{"compound": "Li3PSeS3", "space_group": "#40", "method": "LAK", "remark": "doubtful", "average electron effective mass [m_0]": 1.05}
{"compound": "WMoS4", "system": "sheet, +1.5% uniaxial strain in its plane, at right angles to a shortest lattice vector", "method": "GFN1-xTB (tight binding)", "average electron effective mass [m_0]": 0.47}
{"compound": "NaHSeO4", "space_group": "#14", "method": "r2SCAN", "average electron effective mass [m_0]": 0.63}
{"compound": "Ga2Te3", "space_group": "#9", "experiment": "Ga2Te3 (α, cubic, F-43m): electron mass = 0.39 m_e", "method": "PBE", "remark": "doubtful", "average electron effective mass [m_0]": 0.13}
{"compound": "TiGeN2O", "space_group": "#9", "system": "strained +2.25% in shear between [001] and [100]", "method": "PBE", "remark": "doubtful", "average electron effective mass [m_0]": 2.03}
{"compound": "GaAl6N7", "space_group": "R3m", "system": "at 20 GPa", "method": "r2SCAN", "average electron effective mass [m_0]": 0.38}
{"compound": "GeSc2TiO6", "space_group": "R3", "system": "+2% biaxial strain in the (0001) plane", "method": "PBEsol", "average electron effective mass [m_0]": 2.54}
{"compound": "LuScTa2O8", "space_group": "#3", "method": "PBE", "remark": "doubtful", "average electron effective mass [m_0]": 1.81}